Computed values

| Crystal | System | Functional | Remark | Result |
|---|---|---|---|---|
| amorphous In-Zn oxide (In:Zn = 5:1) | In atom (bonded to 5 O; to 6 O without the defect; 2.54 Å from the defect) at an O vacancy (charge 0; the missing O was bonded to 2 In and 1 Zn; nearest metals Zn at 1.7 Å, In at 2.1 Å, In at 2.5 Å, Zn at 2.7 Å and In at 3.0 Å) | HSE06 on r2SCAN geometries | such values missed their lab check, which had only other elements; a learned potential made the glass; it may ionize in a larger cell | QCC C_Q for In-115 -259 MHz |
| amorphous indium zinc oxide with an atomic In:Zn ratio of 2:1 | In atom (bonded to 6 O; 3.47 Å from the defect) at interstitial H (charge -1; as H on metal; nearest metals In at 1.8 Å, In at 2.0 Å, Zn at 2.9 Å, Zn at 3.1 Å and In at 3.4 Å) | HSE06 on r2SCAN geometries | such values missed their lab check, which had only other elements; a learned potential made the glass; usually not the lowest form at this charge; the sign means little, as η is near 1 | QCC C_Q for In-115 -227 MHz |
| amorphous In-Ga oxide (In:Ga = 2:1) | In atom (bonded to 5 O; 3.25 Å from the defect) at an O vacancy holding one H (charge -1; as H on metal; the missing O was bonded to 1 In and 2 Ga; nearest metals In at 1.7 Å, Ga at 1.9 Å, Ga at 2.4 Å, In at 3.2 Å and Ga at 3.4 Å) | LAK on r2SCAN geometries | such values missed their lab check, which had only other elements; a learned potential made the glass; it may ionize in a larger cell; metals trap two of the electrons, and in HSE06 such forms are almost never as stable as charge +1 | QCC C_Q for In-115 -173 MHz |
| a-In–Ga–Zn–O with cation ratio In:Ga:Zn = 1:4:1 | In atom (with a share of the trapped electrons; neighbours O at 2.15, 2.18, 2.22 and 2.24 Å; nearest metal Zn at 2.84 Å; 1.71 Å from the defect) at an O vacancy (charge 0; the missing O was bonded to 1 In, 1 Ga and 2 Zn; nearest metals Zn at 1.7 Å, In at 1.7 Å, Zn at 1.8 Å, Ga at 2.4 Å and Ga at 3.6 Å) | LAK on r2SCAN geometries | such values missed their lab check, which had only other elements; a learned potential made the glass | QCC C_Q for In-115 154 MHz; asymmetry parameter of the nuclear quadrupole interaction 0.43 |
| a-In–Ga–Zn–O with cation ratio In:Ga:Zn = 2:3:1 | In atom (bonded to 6 O; 3.58 Å from the defect) at interstitial H (charge +1; as a hydroxyl; nearest metals Ga at 2.4 Å, Ga at 2.5 Å, Ga at 3.2 Å, Ga at 3.2 Å and In at 3.5 Å) | LAK on r2SCAN geometries | such values missed their lab check, which had only other elements; a learned potential made the glass; includes a lasting rearrangement of the glass | QCC C_Q for In-115 -265 MHz |
| a-In–Ga–Zn–O with cation ratio In:Ga:Zn = 3:1:2 | In atom (bonded to 6 O; 3.72 Å from the defect) at an O vacancy with one H 2.3 Å away (charge -1; as H on metal; the missing O was bonded to 3 In and 1 Ga; the metals nearest to the vacant site are Ga at 1.8 Å, In at 2.1 Å, In at 2.3 Å, In at 2.7 Å and Zn at 3.0 Å) | HSE06 on r2SCAN geometries | such values missed their lab check, which had only other elements; a learned potential made the glass; the structure isn't a minimum in HSE06; it may ionize in a larger cell; metals trap two of the electrons, and in HSE06 such forms are almost never as stable as charge +1 | QCC C_Q for In-115 -312 MHz |
| amorphous indium gallium oxide with an atomic In:Ga ratio of 1:1 | In atom (bonded to 6 O at 2.03 to 2.30 Å), defect-free, quenched sample 6 | LAK on r2SCAN geometries | such values missed their lab check, which had only other elements; a learned potential made the glass | QCC C_Q for In-115 -240 MHz |
| amorphous In₂O₃ (a-In₂O₃) | In atom (bonded to 6 O; 2.73 Å from the defect) (the lower in coupling of 2 such) at interstitial H (charge -1; as a hydroxyl; nearest metals In at 2.6 Å, In at 2.7 Å, In at 2.7 Å, In at 2.7 Å and In at 2.9 Å) | LAK on r2SCAN geometries | such values missed their lab check, which had only other elements; a learned potential made the glass; it may ionize in a larger cell; metals trap two of the electrons, and in HSE06 such forms are almost never as stable as charge +1 | QCC C_Q for In-115 130 MHz |